Simulation summary

crystal  symmetry  case  method  remark  substitution energy E_sub [eV]
ScNiZn4  #51  W-for-Sc substitution (W_Sc), on 1 of 4 sublattice sites  MACE-MPA-0 (machine-learned potential)  -  2.9
zinc blende ZnS  -  Cr-for-Zn substitution (Cr_Zn), on 1 of 16 sublattice sites  DFT-LDA  doubtful: it includes the strain energy of another functional's geometry  1.9
Sc5Si3  P63/mcm  Zr substituting for Sc (8-fold site), 1 in 30  GGA-PBEsol  -  0.0
Ba2HfFeO6  #225  Cl-for-O substitution (Cl_O), on 1 of 18 sublattice sites  GGA-PBEsol  -  2.0
Ga2SeTe2  #9  As-for-Se substitution (As_Se), on 1 of 6 sublattice sites  DFT-LDA  doubtful: it includes the strain energy of another functional's geometry  1.5
L12 Pt3Al  -  Ge-for-Al substitution (Ge_Al), on 1 of 8 sublattice sites  PET-MAD-S 1.6 (machine-learned potential)  -  1.9
tetragonal ZrO2  -  Re-for-Zr substitution (Re_Zr), on 1 of 16 sublattice sites  GGA-PBEsol  -  8.3
Ca2MgAsSb  #36  Sc-for-Ca substitution (Sc_Ca) (9-fold site), on 1 of 12 sublattice sites  HSE  -  1.2
MoVSe2Te2  #156  Ga-for-Mo substitution (Ga_Mo), on 1 of 4 sublattice sites  rVV10  -  2.4
ScTiPd6  P4/mmm  Ag substituting for Pd (next to 8 Pd and 4 Ti), 1 in 24  GGA-PBEsol  doubtful  0.5
B1 InAs  -  Ge-for-As substitution (Ge_As), on 1 of 16 sublattice sites  r2SCAN+D3(BJ)+SOC  -  0.8
wolframite-type ScNbO4  -  As-for-Sc substitution (As_Sc), on 1 of 4 sublattice sites  HSE  -  7.8
PbTe3  #129  Bi-for-Pb substitution (Bi_Pb), on 1 of 8 sublattice sites  HSE  -  0.1
scheelite SrWO4  -  Sc-for-W substitution (Sc_W), on 1 of 10 sublattice sites  r²SCAN  -  5.3
TaWMo4Al2  #166  Zr-for-Ta substitution (Zr_Ta), on 1 of 4 sublattice sites  GGA-PBEsol  -  0.5
Cd7Se5Te2  #160  Hg-for-Cd substitution (Hg_Cd) (site 7 of 7), on 1 of 21 sublattice sites  MS-B86bl  doubtful: it includes the strain energy of another functional's geometry  0.7
SrHfP2O8  #12  As-for-P substitution (As_P), on 1 of 6 sublattice sites  GGA-PBEsol  -  4.0
HfNb3CN2  #5  Sb-for-Nb substitution (Sb_Nb) (site 3 of 3), on 1 of 15 sublattice sites  r²SCAN  -  4.8
Pt2Al3  #164  Ga-for-Al substitution (Ga_Al) (6-fold site), on 1 of 27 sublattice sites  BLYP  doubtful: it includes the strain energy of another functional's geometry  1.1
BiS2  #12  Sb-for-Bi substitution (Sb_Bi) (site 1 of 2), on 1 of 12 sublattice sites  MS-B86bl  doubtful: it includes the strain energy of another functional's geometry  0.2
Y2CrFe  #160  Ni-for-Cr substitution (Ni_Cr), on 1 of 7 sublattice sites  MACE-MPA-0 (machine-learned potential)  -  -1.1
MgMnSn  #129  Cd-for-Mg substitution (Cd_Mg), on 1 of 8 sublattice sites  SevenNet-0 (machine-learned potential)  -  0.3
YRuCu  #12  Ti-for-Y substitution (Ti_Y), on 1 of 12 sublattice sites  r²SCAN  -  0.8
PdAu6Sn  #187  Sb-for-Sn substitution (Sb_Sn), on 1 of 6 sublattice sites  GGA-PBEsol  -  0.5
Mg3V2O8  #64  Pt-for-Mg substitution (Pt_Mg) (site 1 of 2), on 1 of 6 sublattice sites  r²SCAN  doubtful: it includes the strain energy of another functional's geometry  7.4
Hf4Co7Ge6  Im-3m  Ta substituting for Hf, 1 in 8  PET-MAD-S 1.6 (machine-learned potential)  -  1.3
PdF4  #109  Ag-for-Pd substitution (Ag_Pd), on 1 of 8 sublattice sites  GGA-PBEsol  -  2.0
famatinite (Cu3SbS4)  -  Ga-for-Cu substitution (Ga_Cu) (site 2 of 2), on 1 of 12 sublattice sites  SOGGA  doubtful: it includes the strain energy of another functional's geometry  -0.3
CdMn2Br6  -  S-for-Br substitution (S_Br) in a sheet, on 1 of 24 sublattice sites  MACE-MPA-0 (machine-learned potential)  -  0.9
MgZr5In6  P-1  Ti substituting for Zr (next to 8 In, 1 Mg and 3 Zr), 1 in 10  r²SCAN  -  0.4
IrPtNi4Al6  P1  Ge substituting for Al (site 4 of 6), 1 in 18  GGA-PBEsol  -  1.4
MgLaNi2As2  #12  Cd-for-Mg substitution (Cd_Mg), on 1 of 4 sublattice sites  DFT-LDA  doubtful: it includes the strain energy of another functional's geometry  1.1